With HSE06, we obtain for the point defect C$_{\mathrm{O}}$ in low quartz (silicon dioxide) (charge -1, spin 1/2, about C1 symmetry, nucleus: O with 2 Si at 1.59 to 1.65 Å, 2.82 Å from the atom with the most spin) a net p spin on the atom (in its PAW sphere) of 0.015 electrons.
With HSE06, we obtain for the point defect C$_{\mathrm{O}}$ in ferroelectric orthorhombic hafnia (charge +3, spin 1/2, on the O site with 4 Hf at a mean 2.18 Å, about C1 symmetry, nucleus: O with 1 C at 1.39 Å and 3 Hf at 2.18 to 2.32 Å, 1.39 Å from the atom with the most spin) (remark: the electron may be partly the host's own) a net p spin on the atom (in its PAW sphere) of 0.055 electrons.
Calculations on a V$_{\mathrm{N}}$-V$_{\mathrm{Si}}$ pair in beta-silicon nitride (charge +1, spin 1, on the N site with 3 Si at a mean 1.73 Å, about C1 symmetry, nucleus: N with 2 Si at 1.64 Å, 3.09 Å from the atom with the most spin) with HSE06 yield a net p spin on the atom (in its PAW sphere) of 0.083 electrons.
With HSE06, we obtain for C on Al's site next to a vacancy of Al in α-Al2O3 in R-3c (charge +3, spin 5/2, about C1 symmetry, nucleus: O with 3 Al at 1.89 to 2.00 Å, with the most spin, mean of 3 alike) a net p spin on the atom (in its PAW sphere) of 0.650 electrons.